Calculated properties

[r²SCAN+U] Mn3WO6 [R-3]: formation energy = -2.13 eV/atom
[r²SCAN] VPt [P4/mmm]: calculated bandgap energy = 0.00 eV
[r²SCAN+U] Ga3MoO6 [Cm]: bulk modulus B = 173 GPa
[the learned potential PET-MAD, at its own relaxed structure and not DFT's] Sc6Ge [P-6]: V_0 (MLIP-relaxed structure) = 23.20 Å3/atom, ML-potential energy of formation for structures optimised with the same potential = -0.275 eV/atom, ΔE_MLIP vs. competing phases (all phases MLIP-relaxed) = 83 meV per atom
[r²SCAN+rVV10] ordered CdSn0.5Si0.5As2 [I-4]: formation energy = -0.18 eV/atom
[r²SCAN+rVV10] BaSe [Immm]: bulk modulus B = 41 GPa [measured: BaSe (Fm-3m): bulk modulus 41.5 GPa]
[r²SCAN] Ba3CaGeN4 [P-1]: D_calc = 5.52 g/cm3, formation energy ΔE_cp relative to the most competing phases = 20 meV per atom, cohesive energy per atom = 4.23 eV/atom
[r²SCAN+rVV10] In2TeS2 [I4_1md]: volume per atom = 31.0 Å3/atom
[r²SCANh] MnRuO4 [I41md]: calculated minimum direct band gap = 1.06 eV, D_calc = 6.21 g/cm3, formation energy ΔE_cp relative to the most competing phases = 4 meV per atom
[r²SCAN+U] AlMo2(BO3)3 [P-3]: calculated minimum direct band gap = 3.89 eV
[diffusion Monte Carlo on cohesion (with LDA's fixed nodes)] γ-Sb2O3: E_coh (DMC) = 4.10 eV/atom [measured: Sb2O3 (phase not stated): cohesive energy 4.14 eV per atom (heats of formation)]
[LDA+U, by the generalised Bloch theorem] Cu2NiCl6 [C2/m]: GBT spin-spiral energy gain ΔE vs. the lowest collinear state = 0.0 meV per magnetic atom
[r²SCAN+rVV10] HgTe [P-3m1], (0001) surface: E_vac − E_F = 5.27 eV [measured: HgTe (F-43m): work function 5.9 eV]
[HSE] BeMoO4 [I-4]: calculated minimum direct band gap = 5.70 eV
[r²SCAN] Sc2GaN3 [Cmc2_1]: formation energy = -1.47 eV/atom
[r²SCAN] Sr4ZnO5 [Cmcm]: calculated minimum direct band gap = 2.93 eV
[r²SCAN] Ti3MoN5 [Amm2]: volume per atom = 10.2 Å3/atom
[r²SCAN] TaCr2C2P [P6_3/mmc]: bulk modulus B = 216 GPa
[GGA-PBEsol] TiMoMnRu3Ga2 [Cmme]: volume per atom = 13.5 Å3/atom
[r²SCAN+U] CaTi2O4 [Cmcm]: bulk modulus B = 176 GPa
[r²SCAN] BaHfWO6 [P312]: D_calc = 6.96 g/cm3, formation energy ΔE_cp relative to the most competing phases = 87 meV per atom, cohesive energy per atom = 6.81 eV/atom
[r²SCAN] La3AgO5 [P2_1/m]: D_calc = 6.25 g/cm3, formation energy ΔE_cp relative to the most competing phases = 42 meV per atom, cohesive energy per atom = 6.27 eV/atom
[r²SCAN] Sr2Y2O5 [Cmcm]: volume per atom = 15.5 Å3/atom
[r²SCAN+U] CuCoO2 [P4_2/mmc]: calculated bandgap energy = 1.17 eV